Calculated properties

Q: What does DFT (r2SCAN) give for Co$_2$AuSn [Pmmm] (under +1% of biaxial strain in the (100) plane ({110} on the underlying tetragonal axes))?
A: The DOS within ~0.4 eV of E$_F$ is 0.804 states/eV per atom, the spin polarization around the Fermi energy is -54.34 % and the maximum local spin moment is 1.592 μ_B.

Task: estimate the hybrid DFT (HSE06) result for a Sc-for-Al substitution ($\mathrm{Sc_{Al}}$) in tetragonal Pt$_3$Al [P4/mbm] (1 in 8).
Answer: DOS within ~0.4 eV of E$_F$ 0.471 states/eV per atom

Q: What does HLE17 give for Ti$_4$IrCo [P4/mmm]?
A: The DOS within ~0.4 eV of E$_F$ is 0.802 states/eV per atom, the spin polarization around the Fermi energy is 8.11 % and the maximum local spin moment is 1.287 μ_B.

Q: What does BEEF-vdW give for Pu$_2$Ir$_3$Rh$_3$B$_4$ [P6/mmm]?
A: The DOS within ~0.4 eV of E$_F$ is 0.936 states/eV per atom, the spin polarization around the Fermi energy is 70.49 % and the maximum local spin moment is 5.396 μ_B.

Task: estimate the DFT (PBEsol) result for PtSbSe [Pmn2$_1$] (remark: doubtful: the average over energy may be far from the value at the Fermi level itself, and can even change the other way).
Answer: DOS within ~0.4 eV of E$_F$ 0.443 states/eV per atom

Task: estimate the HSEsol result for Cu$_3$AsS$_4$ [P-43m] (remark: doubtful: the average over energy may be far from the value at the Fermi level itself, and can even change the other way).
Answer: DOS within ~0.4 eV of E$_F$ 0.125 states/eV per atom

Task: estimate the DFT (PBEsol) result for a neutral Mn self-interstitial ($\mathrm{Mn_{i}}$) in YMnSi [Pnma] (24-atom cell) (remark: doubtful).
Answer: DOS within ~0.4 eV of E$_F$ 0.850 states/eV per atom, spin polarization around the Fermi energy -4.37 %, total magnetic moment per cell 1.369 μ_B and maximum local spin moment 2.787 μ_B

Q: What does vdW-DF3-opt2 give for Y$_4$CNSe$_2$ [P2/m]?
A: The DOS within ~0.4 eV of E$_F$ is 0.256 states/eV per atom.

Q: What does DFT (LDA) give for Sc substituting for Y in Y4PdGa12 [Im-3m] (12.5% Sc) (remark: doubtful)?
A: The DOS within ~0.4 eV of E$_F$ is 0.262 states/eV per atom.

Q: What does r²SCAN+SOC give for Sn substituting for Ta (next to 4 Ga, 8 Ta and 3 Zr) in ZrTa3Ga2 [Fmm2] (1 in 18)?
A: The DOS within ~0.4 eV of E$_F$ is 0.472 states/eV per atom.

Task: estimate the DFT (LDA) result for Sc$_{15}$RuN$_{16}$ [Im-3m].
Answer: DOS within ~0.4 eV of E$_F$ 0.226 states/eV per atom

Task: estimate the r²SCAN+rVV10 result for CaRuBi$_2$O$_8$ [P2/m].
Answer: DOS within ~0.4 eV of E$_F$ 0.428 states/eV per atom

Task: estimate the rVV10 result for Cd substituting for Fe in B2 CoFe [Pm-3m] (1 in 16).
Answer: DOS within ~0.4 eV of E$_F$ 0.809 states/eV per atom, spin polarization around the Fermi energy -60.59 %, total magnetic moment per cell 68.02 μ_B and maximum local spin moment 2.768 μ_B

Q: What does hybrid DFT (HSE06) give for Ca$_4$Au$_2$Ge [R-3m]?
A: The DOS within ~0.4 eV of E$_F$ is 0.305 states/eV per atom.

Task: estimate the TASK result for a S-for-N substitution ($\mathrm{S_{N}}$) (site 6 of 6) in HfTa$_3$N$_6$ [P2$_1$/m] (1 in 24).
Answer: DOS within ~0.4 eV of E$_F$ 0.210 states/eV per atom

Q: What does N12 give for a neutral Ca vacancy ($\mathrm{V_{Ca}}$) in Ca$_2$RhIn$_8$ [P4/mmm] (33-atom cell)?
A: The DOS within ~0.4 eV of E$_F$ is 0.432 states/eV per atom.

Q: What does r²SCAN-L give for neutral Ca on the Mg site ($\mathrm{Ca_{Mg}}$) in CaMgIn [P31m] (27-atom cell)?
A: The DOS within ~0.4 eV of E$_F$ is 0.594 states/eV per atom.

Task: estimate the GAM result for La4Au6CuAgAl8 [I-42m].
Answer: DOS within ~0.4 eV of E$_F$ 0.608 states/eV per atom and energy relative to the composition-weighted average of La$_2$Au$_3$AgAl$_4$ and La$_2$Au$_3$CuAl$_4$ in their P-4m2 forms -2.125 meV per atom

Q: What does DFT (PBEsol) give for neutral Ir on the Pd site ($\mathrm{Ir_{Pd}}$) (4-fold site) in Ca$_2$IrPd$_3$Ga$_4$ [P-4m2] (30-atom cell)?
A: The DOS within ~0.4 eV of E$_F$ is 0.409 states/eV per atom.

Q: What does r²SCAN+SOC give for Hf$_2$Zr$_5$MoC$_4$N$_4$ [Fmm2] (close pair)?
A: The DOS within ~0.4 eV of E$_F$ is 0.252 states/eV per atom.

Task: estimate the DFT (PBEsol) result for a Zr-for-Lu substitution ($\mathrm{Zr_{Lu}}$) in Lu$_4$NiGa$_{12}$ [Im-3m] (1 in 8).
Answer: DOS within ~0.4 eV of E$_F$ 0.283 states/eV per atom

Q: What does DFT (LDA) give for neutral Ti on the Nb site ($\mathrm{Ti_{Nb}}$) in TiNb$_2$Ru$_4$Al [R-3m] (32-atom cell)?
A: The DOS within ~0.4 eV of E$_F$ is 0.509 states/eV per atom.

Q: What does r²SCAN+rVV10 give for a Mn-for-Ni substitution ($\mathrm{Mn_{Ni}}$) in MgScNi$_4$ [F-43m] (1 in 16)?
A: The DOS within ~0.4 eV of E$_F$ is 0.720 states/eV per atom, the spin polarization around the Fermi energy is -10.89 %, the total magnetic moment per cell is 5.037 μ_B and the maximum local spin moment is 3.409 μ_B.

Task: estimate the DFT (r2SCAN) result for LaCuAs [Cmcm].
Answer: DOS within ~0.4 eV of E$_F$ 0.587 states/eV per atom